First-principles data

Formula & Symmetry & Case & measured & Theory & Remark & Result \\
\hline
CoPt2Cu2 & P-3m1 & -2.4% uniaxial strain along [0001] & - & OFR2 & - & density of states within about 0.2 eV of the Fermi level 0.767 states/eV per atom; spin polarisation near the Fermi level -51.59 %; largest spin moment on one atom 1.880 μB \\
ordered Sn₀.₆Ge₀.₄ & Cm, monoclinic & strained +2.4% in shear between [100] and [010] & - & DFT (LDA) & - & density of states within about 0.2 eV of the Fermi level 0.429 states/eV per atom \\
RhNi₂Cu₂Al₅ & P4mm, tetragonal & - & - & DFT (LDA) & - & density of states within about 0.2 eV of the Fermi level 0.350 states/eV per atom \\
VW₈ & I4/mmm, tetragonal & strained +3.6% in shear between [100] and [001] & - & DFT-PBEsol & - & density of states within about 0.2 eV of the Fermi level 0.409 states/eV per atom; energy relative to the unstrained cell 8.669 meV/atom; shear stress 5.042 GPa \\
L12 Fe₃Ga & Pm3̄m, cubic & uniaxial [111] strain of +0.75% & unstrained Fe3Ga (Fm-3m): ordered moment = 1.5 μB (for Fe, 298 K, site A) & DFT-r2SCAN & - & density of states within about 0.2 eV of the Fermi level 0.404 states/eV per atom; mean Fermi velocity 3.584 10⁵ m/s; spin polarisation near the Fermi level -39.11 %; largest spin moment on one atom 2.581 μB; energy relative to the unstrained cell 0.318 meV/atom; uniaxial stress, positive in tension 2.209 GPa \\
La₄Zn₂Ga & R3̄m, rhombohedral & - & - & r2SCAN+SOC & - & density of states within about 0.2 eV of the Fermi level 1.031 states/eV per atom \\
Ta₅WCr₄ & P4/mmm, tetragonal & pressure: 3 GPa & - & DFT-PBEsol & - & density of states within about 0.2 eV of the Fermi level 0.901 states/eV per atom \\
CaCe3Se4 & Cmmm & - & - & DFT-HSE06 & - & density of states within about 0.2 eV of the Fermi level 0.393 states/eV per atom; spin polarisation near the Fermi level 2.90 %; largest spin moment on one atom 1.033 μB \\
V₅Pd & C2/m, monoclinic & biaxially strained by -0.75% in the (001) plane & - & optPBE-vdW & - & density of states within about 0.2 eV of the Fermi level 0.949 states/eV per atom \\
TiNb3W3Al & R3 & +1.5% uniaxial strain along [11-20] & - & DFT-r2SCAN & - & density of states within about 0.2 eV of the Fermi level 0.558 states/eV per atom; energy relative to the unstrained cell 3.012 meV/atom; uniaxial stress, positive in tension 3.786 GPa \\
In2Sb2S3Te3 & P2/m & +2.4% shear strain between [100] and [010] & - & HSE06+D3(BJ) & - & density of states within about 0.2 eV of the Fermi level 0.166 states/eV per atom \\
O & I4/mmm, tetragonal & relaxed at 4 GPa from an Fmmm cell & - & r2SCAN+rVV10 & doubtful: the cell's symmetry or starting geometry may have kept it from a lower structure & density of states within about 0.2 eV of the Fermi level 0.349 states/eV per atom; mean Fermi velocity 6.093 10⁵ m/s; enthalpy relative to the I4/mmm structure 0.000 meV/atom \\
Ti6Ge2Pt & P-62m & on the lattice of Ti6Ge2Si & - & DFT-PBEsol & - & density of states within about 0.2 eV of the Fermi level 1.235 states/eV per atom; shear modulus (Hill average) 59.56 GPa; Young's modulus (Hill average) 159.2 GPa; elastic constant C11 260.3 GPa; elastic constant C12 131.2 GPa; elastic constant C13 141.3 GPa \\
NbP2 & P6/mmm & - & - & DFT-HSE06 & - & density of states within about 0.2 eV of the Fermi level 0.527 states/eV per atom; mean Fermi velocity 7.995 10⁵ m/s \\
RuCoCuAl & P4mm, tetragonal & strained +2.25% in shear between [001] and [110] & - & HSE12s & doubtful: the run may have ended in a false, metastable or unconverged electronic or spin state & density of states within about 0.2 eV of the Fermi level 0.285 states/eV per atom; spin polarisation near the Fermi level -29.52 %; largest spin moment on one atom 1.867 μB \\
Cd2Si & Fm-3m & - & - & DFT-PBEsol & - & density of states within about 0.2 eV of the Fermi level 0.232 states/eV per atom; mean Fermi velocity 9.240 10⁵ m/s \\
TiMnPd6 & P4/mmm & - & - & LAK & - & density of states within about 0.2 eV of the Fermi level 0.650 states/eV per atom; spin polarisation near the Fermi level -16.80 %; largest spin moment on one atom 4.195 μB \\
Ti₂CoAl₅ & P4/mmm, tetragonal & pressure: 4.5 GPa & - & DFT-PBEsol & - & density of states within about 0.2 eV of the Fermi level 0.608 states/eV per atom; spin polarisation near the Fermi level -17.81 %; largest spin moment on one atom 0.669 μB; magnetocrystalline anisotropy (positive for an easy axis) 0.001 meV/atom; magnetocrystalline anisotropy per volume (positive for an easy axis) 0.008 MJ/m³; orbital moment of the most magnetic element 0.038 μB \\
InNi5 & P-62m & - & - & DFT-PBEsol & - & density of states within about 0.2 eV of the Fermi level 1.392 states/eV per atom; spin polarisation near the Fermi level -51.70 %; largest spin moment on one atom 0.340 μB \\
Y₄CoCuS₂ & Amm2, orthorhombic & biaxially strained by +3% in the (001) plane & - & DFT-PBEsol & - & density of states within about 0.2 eV of the Fermi level 0.622 states/eV per atom; energy relative to the unstrained cell 19.54 meV/atom; mean in-plane stress, positive in tension 4.893 GPa \\
Ta₃W₃Mo₂ & Immm, orthorhombic & uniaxial [001] strain of +2.4% & - & DFT-r2SCAN & - & density of states within about 0.2 eV of the Fermi level 0.487 states/eV per atom; energy relative to the unstrained cell 8.506 meV/atom; uniaxial stress, positive in tension 6.580 GPa \\
Hf₂ZrSe₄Te₂ & P3̄m1, trigonal & biaxially strained by +1.5% in the (0001) plane, cell otherwise fixed & - & DFT (LDA) & - & density of states within about 0.2 eV of the Fermi level 0.160 states/eV per atom \\
Mn₃P & Cmcm, orthorhombic & - & - & DFT-PBEsol & - & density of states within about 0.2 eV of the Fermi level 0.887 states/eV per atom; spin polarisation near the Fermi level -19.89 %; largest spin moment on one atom 1.771 μB \\
Sr₂TaO₄ & I4/mmm, tetragonal & - & - & DFT-r2SCAN & - & density of states within about 0.2 eV of the Fermi level 0.352 states/eV per atom \\
Sc3CoGa3Ge2 & P-62m & -0.75% uniaxial strain along [1-100] & - & HSE12s & - & density of states within about 0.2 eV of the Fermi level 0.204 states/eV per atom; energy relative to the unstrained cell 0.520 meV/atom; uniaxial stress, positive in tension -1.292 GPa \\
Li2TcF6 & P-3m1 & - & - & WC & doubtful: the average over energy may be far from the value at the Fermi level itself, and can even change the other way & density of states within about 0.2 eV of the Fermi level 1.791 states/eV per atom \\
AuCuIn₂Bi₄ & P3m1, trigonal & biaxially strained by +1% in the (0001) plane & - & DFT (LDA) & - & density of states within about 0.2 eV of the Fermi level 0.509 states/eV per atom \\
Sc₂TiC₃ & P3̄m1, trigonal & - & - & TM & - & density of states within about 0.2 eV of the Fermi level 0.529 states/eV per atom \\
Mg2AgAl & P63/mmc & on the lattice of Mg2CuAl & - & WC & - & density of states within about 0.2 eV of the Fermi level 0.282 states/eV per atom \\
ZrCo₅ & F4̄3m, cubic & - & - & AM05+SOC & - & density of states within about 0.2 eV of the Fermi level 1.349 states/eV per atom; largest spin moment on one atom 1.685 μB; largest orbital moment on one atom, in size 0.100 μB \\
fluorite-type PtSn2 & Fm-3m & +1.5% biaxial strain in the (111) plane & - & DFT-r2SCAN & - & density of states within about 0.2 eV of the Fermi level 0.327 states/eV per atom; mean Fermi velocity 9.117 10⁵ m/s; energy relative to the unstrained cell 4.245 meV/atom; mean in-plane stress, positive in tension 2.047 GPa \\
CuSnSb₂ & I4̄2d, tetragonal & biaxially strained by +1.5% in the (001) plane & - & TASK & - & density of states within about 0.2 eV of the Fermi level 0.479 states/eV per atom \\